Calculated properties

- tetragonal CsTi₅₀ (space group I4/m): DFT (PBEsol) volume 17.0 Å³ per atom
- AlCrO3 (space group R-3): r2SCAN meta-GGA calculated band gap 3.35 eV
- monoclinic KTlBa₅Nb₈O₂₆ (space group C2/m): r2SCAN meta-GGA density 5.41 g/cm³, energy above competing phases 47 meV/atom, cohesive energy 6.35 eV/atom
- Lu2Sc4WN8 (space group Imm2), (130) surface: r2SCAN meta-GGA surface energy 1.86 J/m²